DFT results

Q: What does B3LYP-D4/C-PCM with 12 explicit outer waters give for [Cu(NH3)3(H2O)2]2+ in water (square pyramidal, doublet)?
A: The average Cu–N(NH₃) bond distance is 2.028 angstrom, the mean copper–oxygen distance for inner-sphere water ligands is 2.202 angstrom, the number of hydrogen bonds donated to outer-sphere water molecules is 9 and the number of hydrogen bonds accepted from outer-sphere water molecules is 2.